First-principles data

Task: estimate the rev-vdW-DF2 result for Al₃B₅As₈ (space group Pm, no. 6).
Answer: density of states within about 0.4 eV of the Fermi energy 0.203 states/eV per atom

Q: What does PW91 give for Fe₃TlTe₃ (space group P6₃/m, no. 176)?
A: The density of states within about 0.4 eV of the Fermi energy is 0.655 states/eV per atom, the spin polarization ratio near the Fermi energy is 39.89 % and the highest spin moment of any atom is 2.126 Bohr magnetons.

Q: What does LAK give for PbSi₇C₄Ge₄ (space group P3m1, no. 156)?
A: The density of states within about 0.4 eV of the Fermi energy is 0.234 states/eV per atom.

Task: estimate the PBEsol result for CuCr₂Se₄ (space group Fd3̄m, no. 227) (+1.6% uniaxial strain along [001]).
Answer: density of states within about 0.4 eV of the Fermi energy 0.348 states/eV per atom, spin polarization ratio near the Fermi energy 66.94 %, highest spin moment of any atom 2.765 Bohr magnetons, ΔE vs. the undeformed cell 1.227 meV/atom and axial stress under uniaxial loading (tensile positive) 1.320 GPa
Experiment gives unstrained CuCr2Se4 (spinel, Fd-3m) an ordered moment of 2.3179 μB (for Cr, 298 K, B site).

Q: What does PBEsol give for WFe (space group Cmmm, no. 65) (-2% uniaxial strain along [001])?
A: The density of states within about 0.4 eV of the Fermi energy is 0.886 states/eV per atom, the highest spin moment of any atom is 1.808 Bohr magnetons, the ΔE vs. the undeformed cell is 4.269 meV/atom and the axial stress under uniaxial loading (tensile positive) is -4.910 GPa.

Q: What does r2SCAN give for Ta₂NbCo₉ (space group P4/mmm, no. 123)?
A: The density of states within about 0.4 eV of the Fermi energy is 0.975 states/eV per atom.

Q: What does r2SCAN give for Nb₈Ni₂SnSi (space group P422, no. 89)?
A: The density of states within about 0.4 eV of the Fermi energy is 0.799 states/eV per atom.

Task: estimate the MS2 result for WTiO4 (space group Pmn21) (-1% biaxial strain in the (001) plane).
Answer: density of states within about 0.4 eV of the Fermi energy 0.372 states/eV per atom